{"formula": "rock-salt HgS", "xc": "PBE+D3(BJ)", "density [g/cm³]": 9.366, "mean distance to the nearest neighbour [Å]": 2.742, "lattice constant a [Å]": 5.485, "shortest distance from Hg to another atom [Å]": 2.742, "lab value": "HgS (cinnabar, P3121): density = 8.1 g/cm³"}